Calculated properties

When Fe3Pt4Si (I4/mmm) is calculated with LDA, the density of states within about 0.2 eV of the Fermi level is 0.830 states/eV per atom, the spin polarisation near the Fermi level is -51.36 % and the largest spin moment on one atom is 2.877 μB.

We ran v2-sregTM on La5As4Bi (I4/mmm) and found that its density of states within about 0.2 eV of the Fermi level is 0.074 states/eV per atom.

When AuPd4 (R-3m) is calculated with vdW-DF3-opt2, the density of states within about 0.2 eV of the Fermi level is 1.776 states/eV per atom.

When TmNiGe (P63/mmc) (same cell size and shape as TmAuGe) is calculated with GGA-PBEsol, the density of states within about 0.2 eV of the Fermi level is 3.367 states/eV per atom, the spin polarisation near the Fermi level is -80.11 % and the largest spin moment on one atom is 1.397 μB.

We ran r²SCAN on Ti2BiAs (R-3m) and found that its density of states within about 0.2 eV of the Fermi level is 0.643 states/eV per atom, its mean Fermi velocity is 2.683 10⁵ m/s, its shear modulus (Hill average) is 51.06 GPa, its Young's modulus (Hill average) is 130.7 GPa, its elastic constant C11 is 157.0 GPa and its elastic constant C12 is 64.02 GPa.

We ran GGA-PBEsol on Pb2SnZnTe4 (P4/mmm) (at 6 GPa) and found that its density of states within about 0.2 eV of the Fermi level is 0.221 states/eV per atom.

When Ta3Al (P4/mmm) is calculated with LDA, the density of states within about 0.2 eV of the Fermi level is 0.605 states/eV per atom.

We ran LDA on Zr2BiAs (R-3m) and found that its density of states within about 0.2 eV of the Fermi level is 0.425 states/eV per atom and its mean Fermi velocity is 3.854 10⁵ m/s.

We ran r²SCAN on Ru2CoAgAl6 (Amm2) (pressure: 20 GPa) and found that its density of states within about 0.2 eV of the Fermi level is 0.332 states/eV per atom.

We ran GGA-PBEsol on FeNi4Zn3 (P4/mmm) and found that its density of states within about 0.2 eV of the Fermi level is 0.530 states/eV per atom, its spin polarisation near the Fermi level is -27.44 %, its largest spin moment on one atom is 2.567 μB, its magnetocrystalline anisotropy (positive for an easy axis) is 0.020 meV/atom, its magnetocrystalline anisotropy per volume (positive for an easy axis) is 0.289 MJ/m³ and its orbital moment of the most magnetic element is 0.062 μB.

We ran vdW-DF-C09 on Sc5Rh4Cu (P4/mmm) ([100], [001] shear strain component = +4.5%) and found that its density of states within about 0.2 eV of the Fermi level is 0.439 states/eV per atom.

We ran GGA-PBEsol on HfZr4In (P4/mmm) and found that its density of states within about 0.2 eV of the Fermi level is 1.144 states/eV per atom, its shear modulus (Hill average) is 33.29 GPa, its Young's modulus (Hill average) is 89.93 GPa, its elastic constant C11 is 161.6 GPa, its elastic constant C12 is 46.03 GPa and its elastic constant C13 is 91.43 GPa.

We ran GGA-PBEsol on Ir2Cu2Al3 (I4mm) (same cell size and shape as Co2Cu2Al3) and found that its density of states within about 0.2 eV of the Fermi level is 0.203 states/eV per atom.

When Ba2IrNiO6 (Fm-3m) is calculated with PBEsol+SOC, the density of states within about 0.2 eV of the Fermi level is 0.370 states/eV per atom, the largest spin moment on one atom is 1.614 μB and the largest orbital moment on one atom, in size is 0.113 μB.

When AuAg2Te2 (C2/m) (ε_biax = +1.2% in the (010) plane) is calculated with r²SCAN, the density of states within about 0.2 eV of the Fermi level is 0.233 states/eV per atom.

When rock-salt ScSb (Fm-3m) is calculated with r²SCAN, the density of states within about 0.2 eV of the Fermi level is 0.145 states/eV per atom, the shear modulus (Hill average) is 40.90 GPa, the Young's modulus (Hill average) is 102.8 GPa, the elastic constant C11 is 160.3 GPa, the elastic constant C12 is 25.70 GPa and the elastic constant C44 is 28.96 GPa.

When CaPbSn4 (Immm) is calculated with vdW-DF2, the density of states within about 0.2 eV of the Fermi level is 0.512 states/eV per atom.

When WRu4NiAl2 (R-3m) is calculated with optB88-vdW, the density of states within about 0.2 eV of the Fermi level is 0.701 states/eV per atom.

When Pd3AuSn6 (R-3m) is calculated with r²SCAN, the density of states within about 0.2 eV of the Fermi level is 0.316 states/eV per atom.

We ran GGA-PBEsol on La4PdAg3 (Pmm2) (ε_biax = -0.75% in the (001) plane) and found that its density of states within about 0.2 eV of the Fermi level is 0.991 states/eV per atom, its energy relative to the unstrained cell is 0.506 meV/atom and its mean in-plane stress, positive in tension is -0.387 GPa.

When MoN (Pnma) (-2.4% [001] uniaxial strain, lateral dimensions fixed) is calculated with MGGAC, the density of states within about 0.2 eV of the Fermi level is 0.366 states/eV per atom.

We ran r²SCAN on IrNiPd4 (Amm2) (ε_biax = -1.5% in the (001) plane) (remark: doubtful: the run may have ended in a false, metastable or unconverged electronic or spin state) and found that its density of states within about 0.2 eV of the Fermi level is 1.371 states/eV per atom, its spin polarisation near the Fermi level is -47.56 % and its largest spin moment on one atom is 1.070 μB.

We ran GGA-PBEsol on Fe4CoAl2 (R-3m) (pressure: 4 GPa) (remark: doubtful: the average over energy may be far from the value at the Fermi level itself, and can even change the other way) and found that its density of states within about 0.2 eV of the Fermi level is 0.845 states/eV per atom.

We ran GGA-PBEsol on BaIrSiO6 (P312) and found that its density of states within about 0.2 eV of the Fermi level is 0.633 states/eV per atom, its spin polarisation near the Fermi level is 26.62 % and its largest spin moment on one atom is 0.714 μB.